compound & case & functional & remark & log10 of the equilibrium fractional coverage by the intact molecule, ignoring reactions (250 °C) \\
\hline
amorphous SiO$_{2}$ surface bearing 4.1 OH groups per nm² & dimethylbis(methylcyclopentadienyl)hafnium adsorbed on a full inhibitor layer of acetic acid (bound by AcOH + OH* → C2H3O2* + H2O; 3.4 per nm²), 1.45 nm² slab cell, gas phase at 10 Pa & transition-state theory on r2SCAN+rVV10 & not checked against measurements; one patch of a glass that a learned potential made; the slab has a lower form; with estimated vibrations & -6.9 \\